compound; symmetry; functional; CBM effective mass [m0]; experimental value
diamond cubic elemental silicon; -; r²SCAN; 0.28; electron mass 0.26 m_e (approximate)
monoclinic KAuTe3; C2/c; r2SCAN+rVV10; 0.49; -
monoclinic RbK2InI4; P2/m; r2SCAN+rVV10; 0.60; -
PbV2O6; C2/m; r2SCAN+rVV10; 9.00; -
monoclinic NbBr3Cl; C2/m; r2SCAN+rVV10; 2.20; -
monoclinic Cs2ThI4Br2; C2/m; r2SCAN+rVV10; 5.80; -
KTaSiS5; P-1; r²SCAN; 0.43; -
monoclinic Na2AgPaTe4; P2/m; r2SCAN+rVV10; 11.00; -
trigonal YTiSbO6; P-31c; r²SCAN; 1.70; -
orthorhombic ZnCoGeO4; Cmcm; r2SCAN+U; 0.31; -
hexagonal Ca4Mg3H14; P-62m; r²SCAN; 1.10; -
monoclinic CuPdF4; P21/c; r²SCAN; 3.10; -
monoclinic SrFe2O4; P21/m; r2SCAN+U; 2.60; -
monoclinic C12H6O2Br4; C2; r2SCAN+rVV10; 3.40; -
rhombohedral barium hexafluoropalladate(IV) (BaPdF6); R-3m; r²SCAN; 2.80; -
orthorhombic AgScGeS3; Cmcm; r²SCAN; 0.51; -
Cu2Mg7O9; P-1; r²SCAN; 7.20; -
Pt2SeS; P-4m2; r²SCAN; 0.81; -
rhombohedral MnIn6Cl8; R-3; r2SCAN+U+rVV10; 1.60; -
monoclinic CaLaPuN3; P21/m; r²SCAN; 1.10; -
rhombohedral tin(IV) sulfide (SnS2); R-3m; r2SCAN+rVV10; 0.54; -
monoclinic C12HNF10; C2; r2SCAN+rVV10; 0.64; -
monoclinic Rb4BeH6; Cm; r²SCAN; 1.40; -
orthorhombic RuBrF3; Cmmm; r2SCAN+rVV10; 11.00; -